Simulation summary

With PET-MAD-S 1.6 (machine-learned potential), we obtain for hexagonal Na5LiSe6 (#189) (-1.6% strain applied along the [001] axis) a V/N of 24.8 A^3/atom.
Calculations on orthorhombic EuCoO2 (#55) with PBE+U yield a V/N of 13.9 A^3/atom.